First-principles data

According to r²SCAN0, tetragonal SrWO4 (remark: the highest polar mode's) has a transverse optical phonon frequency at the Γ point of 832 1/cm.

According to revPBE+D3, Ca12Al14O33 [I-4, no. 82] (remark: the highest polar mode's) has a transverse optical phonon frequency at the Γ point of 910 1/cm.

At the revPBE+D3 level, spinel CdCr2O4 (remark: the highest polar mode's) shows a transverse optical phonon frequency at the Γ point of 578 1/cm.

According to r2SCAN, YbTe [Fm-3m] has a transverse optical phonon frequency at the Γ point of 116 1/cm. When it is measured, the zone-centre TO phonon is 98 cm⁻¹ (IR).

At the r²SCAN+D3 level, C [Fd-3m] shows a transverse optical phonon frequency at the Γ point of 1332 1/cm and a νLO(Γ) of 1332 1/cm. Experimentally, C (Fd-3m) has a zone-centre TO phonon of 1333 cm⁻¹ (diamond, single crystal, Raman spectroscopy) and a zone-centre LO phonon of 1332 cm⁻¹ (diamond).

At the PBE+U level, KLuW2O8 [C2/c] (remark: the highest polar mode's) shows a transverse optical phonon frequency at the Γ point of 887 1/cm.

According to LAK, rock-salt BaSe [Fm-3m] has a transverse optical phonon frequency at the Γ point of 106 1/cm. Experiment gives BaSe (Fm-3m) a zone-centre TO phonon of 100 cm⁻¹.

At the vdW-DF2 level, rock-salt KBr [Fm-3m] shows a transverse optical phonon frequency at the Γ point of 116 1/cm. Experiment gives it a zone-centre TO phonon of 120 cm⁻¹ (NaCl structure, 90 K, inelastic neutron scattering).

According to RPBE, BiCu3S3 [P2_12_12_1, no. 19] (remark: the highest polar mode's) has a transverse optical phonon frequency at the Γ point of 310 1/cm.

According to OFR2, cubic GaP has a transverse optical phonon frequency at the Γ point of 358 1/cm. In experiments on it, the zone-centre TO phonon is 365 cm⁻¹ (zincblende, k = 0).

According to SCAN, rocksalt NaBr has a transverse optical phonon frequency at the Γ point of 146 1/cm. Experiment gives it a zone-centre TO phonon of 135 cm⁻¹ (far-infrared spectroscopy).

According to revPBE+D3, gray tin (Sn) has a transverse optical phonon frequency at the Γ point of 185 1/cm and a νLO(Γ) of 185 1/cm. As measured, Sn (Fd-3m) has a zone-centre TO phonon of 197 cm⁻¹ (α-Sn, diamond structure, degenerate with LO) and a zone-centre LO phonon of 197 cm⁻¹ (α, 300 K).

According to r²SCAN0, zero-dimensional perovskite Cs4PbBr6 (remark: the highest polar mode's) has a transverse optical phonon frequency at the Γ point of 103 1/cm.

At the MS2 level, cubic BaZrO3 [Pm-3m] (remark: the highest polar mode's) shows a transverse optical phonon frequency at the Γ point of 495 1/cm.

At the PBE+D3 level, wolframite-type MgWO4 [P2/c] (remark: the highest polar mode's) shows a transverse optical phonon frequency at the Γ point of 849 1/cm.

At the LDA level, diamond-cubic Ge shows a transverse optical phonon frequency at the Γ point of 291 1/cm and a νLO(Γ) of 291 1/cm. As measured, it has a zone-centre TO phonon of 303 cm⁻¹ (300 K) and a zone-centre LO phonon of 301 cm⁻¹ (diamond, 298 K).